First-principles data

## hydroxylated monoclinic HfO2(-111), with 2.3 terminal OH and 2.3 bridging OH per nm², Hf atom (in C9H17HfN2; bonded to 2 N and 5 C, and to 2 O of the surface) of the adsorbed product of the step O-H* + HfCp(NMe2)3 → O-Hf(C5H5)(NMe2)2* + HNMe2, coverage 0.76 per nm²
r²SCAN ΔSCF on r²SCAN+rVV10 geometries results
remark: not checked against measurements; the product may have lower forms; less sure for a transition metal in a compound
core-level Hf 4f7/2 binding-energy shift (relative to Hf bonded to 3 N and 5 C in gaseous HfCp(NMe2)3): 0.61 eV
initial-state part of the Hf 4f7/2 shift (relative to Hf bonded to 3 N and 5 C in gaseous HfCp(NMe2)3): 1.54 eV
final-state (screening) part of the Hf 4f7/2 shift (relative to Hf bonded to 3 N and 5 C in gaseous HfCp(NMe2)3): -0.93 eV